Simulation summary

1. MgPtZn (P$\bar{6}$m2): r²SCAN lightness (L*) 86, CIELAB a* -3, CIELAB b* (+ yellow, − blue) 4, colour coordinate C* (CIELAB) 5
2. weberite-type Ba$_2$U$_2$O$_7$: r2SCAN+U shifted to the HSE06 gap direct absorption edge (α = 1 μm⁻¹) 4.91 eV, calculated onset–gap separation (E$_{onset}$ − E$_{gap}$) 1.40 eV, direct absorption edge (α = 10 μm⁻¹) 5.45 eV, absorption coefficient at 589 nm from direct transitions 0.00 per μm, ideal solar conversion efficiency of a 0.5 micron thick PV cell without phonon-assisted absorption 0.1 %